LDA+U gives RuCoPbO6 (space group P312) (at 6 GPa) a density of states within about 0.2 eV of the Fermi energy of 0.602 states/eV per atom, a spin polarisation in the vicinity of the Fermi level of 24.15 % and a highest spin magnetic moment among all atomic sites of 0.633 Bohr magnetons.

r²SCAN predicts that Hg4Zn4Se5S3 (space group P1) has a ΔE_f of -0.6 eV atom⁻¹.

PET-OMAD-S (machine-learned potential) predicts that fcc Pt ((110) in-plane biaxial strain of +1%, no out-of-plane cell relaxation) has a strain energy per atom of 4.969 meV/atom and an avg. in-plane stress (+ = tension) of 5.185 GPa.

PET-OMAD-S (machine-learned potential) predicts that ordered MgS0.8Se0.2 (space group I4/mmm) has a mean atomic volume of 18 Å³/atom.